Calculated properties

We ran r²SCAN on RhTi3Se6 (space group R-3, #148) and found that its shear elastic modulus is 48 GPa and its Young's modulus is 119 GPa.
We ran r²SCAN on Ca5ZnO6 (space group C2/m, #12) and found that its shear elastic modulus is 70 GPa and its Young's modulus is 176 GPa.
When Y4Ni3Si (space group Pmm2, #25) is calculated with r²SCAN, the shear elastic modulus is 25 GPa and the Young's modulus is 68 GPa.
When AgAuAl2O4 (space group P-6m2) is calculated with r²SCAN, the shear elastic modulus is 68 GPa and the Young's modulus is 182 GPa.
When Ti2AgC (space group P-3m1) is calculated with r²SCAN, the shear elastic modulus is 71 GPa and the Young's modulus is 180 GPa.
We ran r2SCAN+rVV10 on Pd2Ag3 (space group Immm, #71) and found that its shear elastic modulus is 46 GPa and its Young's modulus is 125 GPa.
We ran r2SCAN+rVV10 on AgCuAuTaTe4 (space group P-42m, #111) and found that its shear elastic modulus is 16 GPa and its Young's modulus is 42 GPa.
When Cu2AlS3 (space group Cc, #9) is calculated with r²SCAN, the shear elastic modulus is 29 GPa and the Young's modulus is 79 GPa.
We ran r²SCAN on Zr32N43 (space group C2/m, #12) and found that its shear elastic modulus is 109 GPa and its Young's modulus is 276 GPa.
When Pd3As2 (space group Ibam, #72) is calculated with r²SCAN, the shear elastic modulus is 41 GPa and the Young's modulus is 112 GPa.
When NaLaBiScO6 (space group Pc, #7) is calculated with r²SCAN, the shear elastic modulus is 71 GPa and the Young's modulus is 181 GPa.
We ran r2SCAN+U on Li2Ni31O32 (space group R-3m, #166) and found that its shear elastic modulus is 100 GPa and its Young's modulus is 258 GPa.
When MgBeSe2 (space group Pna21) is calculated with r²SCAN, the shear elastic modulus is 29 GPa and the Young's modulus is 76 GPa.
When Ni2Cu49Ge6 (space group Cm, #8) is calculated with GGA-PBEsol, the shear elastic modulus is 48 GPa and the Young's modulus is 130 GPa.
When CaPd2As2 (space group Pccn, #56) is calculated with r²SCAN, the shear elastic modulus is 32 GPa and the Young's modulus is 86 GPa.
When Mg3Pd4Si (space group P4/mmm, #123) is calculated with r²SCAN, the shear elastic modulus is 37 GPa and the Young's modulus is 100 GPa.
We ran r²SCAN on YbTi8O6 (space group P2/m, #10) and found that its shear elastic modulus is 111 GPa and its Young's modulus is 272 GPa.
We ran r²SCAN on TaMo5HTe6I2 (space group P31) and found that its shear elastic modulus is 21 GPa and its Young's modulus is 54 GPa.
When Zr8Al5N4 (space group P6_3/m, #176) is calculated with r²SCAN, the shear elastic modulus is 101 GPa and the Young's modulus is 248 GPa.
When K2MgIr8Al5Ge2 (space group I4/mmm, #139) is calculated with r2SCAN+rVV10, the shear elastic modulus is 42 GPa and the Young's modulus is 101 GPa.
When LaAl3Te6 (space group P4/ncc, #130) is calculated with r2SCAN+rVV10, the shear elastic modulus is 19 GPa and the Young's modulus is 46 GPa.
We ran r²SCAN on Ti4SiSb2 (space group I4/mcm, #140) and found that its shear elastic modulus is 62 GPa and its Young's modulus is 151 GPa.
We ran r²SCAN on SnNb6O16 (space group C2/c, #15) and found that its shear elastic modulus is 62 GPa and its Young's modulus is 158 GPa.
When PbCeGe2O8 (space group I-4, #82) is calculated with r²SCAN, the shear elastic modulus is 53 GPa and the Young's modulus is 144 GPa.